According to DFT-PBEsol, the band of the Si-O stretch of OH bonded to Si (mixed with the motion of the slab's own bonds; the higher in wavenumber of 2 such; 3 modes per cell) at the reacting site before the step O-Hf(C5H5)2Cl* + H2O → O-Hf(C5H5)2(OH)* + HCl (earlier: HfCp2Cl2 binds at O-H and loses Cl as HCl) on α-cristobalite SiO2(101) with 4.9 single silanols per nm² (1.6 nm² cell) (remark: not checked against measurements; rough, from few k-points) has an infrared intensity (per cell, summed over both in-plane directions) of 290 km/mol.